Within HISS+SOC, AlSr2O3H [I4mm, No. 107] ((110)-plane biaxial strain: -1.5%) is found to have a calculated bandgap of 6.05 eV.
perovskite KZnF3 [Pm-3m] (at 20 GPa) was studied in TASK, where its calculated bandgap equals 6.59 eV.
Within DFT (PBEsol), HfGa2MgO6 [R3, No. 146] (under uniaxial strain of +2.4% in the [11-20] direction) is found to have a calculated bandgap of 3.51 eV.
HfSnO3 [R3m, No. 160] (initial symmetry R3c) was studied in MS0, where its calculated bandgap equals 3.01 eV.
Within HSE06 hybrid DFT, RuV3 [Cmcm, No. 63] is found to have a calculated bandgap of 0.00 eV.
Within rSCAN, AlGa3Zn2O8 [R-3m, No. 166] is found to have a calculated bandgap of 3.57 eV.
Ta2Si [P-3m1, No. 164] ((10-10)-plane biaxial strain: -3%) was studied in mBEEF, where its calculated bandgap equals 0.00 eV. When unstrained Ta2Si (I4/mcm) is measured, the band gap is 0 eV (metallic, no gap).
Within r2SCAN meta-GGA, NaK2I2Br [Immm, No. 71] is found to have a calculated bandgap of 4.56 eV.